Simulation summary

1. GaNb4Te4Se4 (R3m): r2SCAN+rVV10 density 6.38 g/cm³, energy above competing phases -10 meV/atom, cohesive energy 4.68 eV/atom
2. CaY2Te4 (P2/m): r²SCAN density 4.95 g/cm³, energy above competing phases 11 meV/atom, cohesive energy 4.52 eV/atom
3. SbSBr (Pnma): r2SCAN+rVV10 density 4.83 g/cm³, energy above competing phases -46 meV/atom, cohesive energy 2.97 eV/atom [lab value: density = 4.94 g/cm³ (298 K, X-ray)]
4. Cs6Na2MnW6O24·12H2O (R-3m): r2SCAN+U+rVV10 density 4.44 g/cm³, energy above competing phases 7 meV/atom